| formula | case | theory | result |
|---|---|---|---|
| otherwise H-terminated Si(001)-(2×1) with rebonded SB steps | reaction GeH4(g) → GeH3* + H* (dissociative adsorption) at two neighbouring rebonded atoms at a step's foot (bare Si and bare Si), cell cross-section 4.73 nm² parallel to the surface | r2SCAN+rVV10 | zero-point correction to the activation barrier (from the adsorbed state) -0.04 eV; zero-point correction to the transition-state energy (relative to the separated reactants) -0.02 eV; zero-point correction to the adsorption energy before reaction 0.01 eV |
| α-cristobalite SiO2(101) with single silanols (one OH per surface Si) at 4.9 per nm² | reaction O-AlMe(OiPr)* + O3 → O-Al(OiPr)(CH2-OOOH)* (oxidant's insertion; following O-H* + AlMe2(OiPr) → O-AlMe(OiPr)* + CH4; the grafted Al is bonded to one O and one OH of the surface), cell cross-section 1.63 nm² parallel to the surface | r2SCAN+rVV10 | zero-point correction to the activation barrier (from the adsorbed state) -0.03 eV; zero-point correction to the transition-state energy (relative to the separated reactants) 0.00 eV; zero-point correction to the adsorption energy before reaction 0.03 eV; zero-point correction to the reaction energy (from the separated reactants to the product) 0.15 eV |
| Cl-covered Si(001)-2×1 | reaction SiCl2(g) + Cl* → SiCl3* (insertion in a surface bond) at a surface Ge atom next to Si, 2.36 nm² cell | r2SCAN+rVV10 | zero-point correction to the activation barrier (from the adsorbed state) 0.00 eV; zero-point correction to the transition-state energy (relative to the separated reactants) 0.02 eV; zero-point correction to the adsorption energy before reaction 0.02 eV; zero-point correction to the reaction energy (from the separated reactants to the product) 0.07 eV |